First-principles data

## ordered RbCd0.5Hg0.5F3 (space group Fm-3m)
GGA-PBE results
remark: doubtful: the cell and its end members may not have kept one structure
RbCdF3–RbHgF3 mixing energy (Pm-3m endmembers as reference): 2.018 meV/atom